With r2SCAN on HSE06 geometries, we obtain for a defect pair of a substitutional F impurity at the O site and H at an interstitial site in B1 magnesium oxide (charge +1, spin 1/2, about C3v symmetry, nucleus: Mg with 1 H at 1.90 Å and 5 O at 1.99 to 2.16 Å, 1.9 Å from the atom with the most spin, mean of 3 alike) (remark: this charge is never the stable one; the isotropic part lacks core polarization) an isotropic ²⁵Mg hyperfine coupling a of -0.34 MHz and an axial ²⁵Mg hyperfine coupling b (A∥ = a + 2b) of -0.88 MHz.
With DFT-HSE06, we obtain for Mg on Ga's site next to P on N's site in wurtzite GaN (P63mc) (charge 0, spin 1/2, about C3v symmetry, nucleus: Mg with 3 N at 1.99 Å and 1 P at 2.49 Å, part of the defect, 2.49 Å from the atom with the most spin) (remark: the isotropic part lacks core polarization) an isotropic ²⁵Mg hyperfine coupling a of 6.54 MHz and an axial ²⁵Mg hyperfine coupling b (A∥ = a + 2b) of -1.75 MHz.
With DD-PBE0 on HSE06 geometries, we obtain for a defect pair of a substitutional B impurity at the Al site and a substitutional Mg impurity at the Al site in 2H-aluminum nitride (charge +1, spin 1, about Cs symmetry, nucleus: Mg with 4 N at 1.99 to 2.35 Å, part of the defect, 2.88 Å from the atom with the most spin) (remark: the isotropic part lacks core polarization) an isotropic ²⁵Mg hyperfine coupling a of 4.35 MHz and an axial ²⁵Mg hyperfine coupling b (A∥ = a + 2b) of -0.76 MHz.
With DD-PBE0 on HSE06 geometries, we obtain for a defect pair of a substitutional C impurity at the N site and a substitutional Mg impurity at the B site in c-boron nitride (charge +1, spin 1/2, about C1 symmetry, nucleus: Mg with 3 N at 1.86 to 1.93 Å and 1 C at 1.92 Å, part of the defect, 1.93 Å from the atom with the most spin) (remark: probably depends on the cell's size; the isotropic part lacks core polarization) an isotropic ²⁵Mg hyperfine coupling a of 10.5 MHz and an axial ²⁵Mg hyperfine coupling b (A∥ = a + 2b) of -2.21 MHz.
Calculations on a defect pair of a substitutional Ag impurity at the Zn site and a substitutional Mg impurity at the Zn site in B4 zinc oxide (charge +1, spin 1, about C1 symmetry, nucleus: Mg with 4 O at 1.93 to 1.96 Å, part of the defect, 3.35 Å from the atom with the most spin) with DD-PBE0 on HSE06 geometries (remark: the isotropic part lacks core polarization) yield an isotropic ²⁵Mg hyperfine coupling a of 0.39 MHz and an axial ²⁵Mg hyperfine coupling b (A∥ = a + 2b) of -0.09 MHz.
Calculations on Mg on Al's site next to N on O's site in alpha-Al2O3 (R-3c) (charge -1, spin 1/2, about C1 symmetry, nucleus: Mg with 5 O at 1.93 to 2.12 Å and 1 N at 2.18 Å, part of the defect, 2.18 Å from the atom with the most spin) with DD-PBE0 on HSE06 geometries (remark: the isotropic part lacks core polarization) yield an isotropic ²⁵Mg hyperfine coupling a of -3.62 MHz and an axial ²⁵Mg hyperfine coupling b (A∥ = a + 2b) of -1.29 MHz.
With DD-PBE0 on HSE06 geometries, we obtain for a defect pair of a substitutional Mg impurity at the In site and a P vacancy in ZB indium phosphide (charge +1, spin 1/2, about C3v symmetry, nucleus: Mg with 3 P at 2.46 Å, part of the defect, 4.65 Å from the atom with the most spin) (remark: this charge is never the stable one; the isotropic part lacks core polarization) an isotropic ²⁵Mg hyperfine coupling a of 0.02 MHz and an axial ²⁵Mg hyperfine coupling b (A∥ = a + 2b) of -0.30 MHz.
Calculations on Mg on Si's site next to interstitial K in alpha-quartz SiO2 (P3221) (charge 0, spin 1/2, about C1 symmetry, nucleus: Mg with 4 O at 1.82 to 2.03 Å, part of the defect, 1.88 Å from the atom with the most spin) with PBEsol on HSE06 geometries (remark: HSE06, which gave the structure, may spread the hole too far; the isotropic part lacks core polarization) yield an isotropic ²⁵Mg hyperfine coupling a of 3.48 MHz and an axial ²⁵Mg hyperfine coupling b (A∥ = a + 2b) of -0.24 MHz.